SrNiPdAs2 (space group I-4m2) by r2SCAN meta-GGA → mean Bader basin volume (Sr) 17.9 Å³, mean Bader basin volume (Ni) 14.4 Å³, mean Bader basin volume (Pd) 18.9 Å³, mean Bader basin volume (As) 21.5 Å³
monoclinic Ag2BaGeSeS3 (space group Cm, monoclinic) by r2SCAN+rVV10 → mean Bader basin volume (Ag) 22.1 Å³, mean Bader basin volume (Ba) 26.2 Å³, mean Bader basin volume (Ge) 13.0 Å³, mean Bader basin volume (Se) 29.2 Å³, mean Bader basin volume (S) 26.4 Å³